Calculations on single-layer WSe₂ in contact with Ti₂CCl₂ with r2SCAN+rVV10 with HSE06 band edges (remark: this method failed a lab check: a barrier's change between two contacts, against spectra) yield a Φ_Bn of 1.225 eV and a Φ_Bp of 0.524 eV. Calculations on WSi2 on Si(111), with segregated Ge with r2SCAN with HSE06 band edges (remark: this method failed its lab check) yield a Φ_Bn of 0.56 eV and a Φ_Bp of 0.56 eV.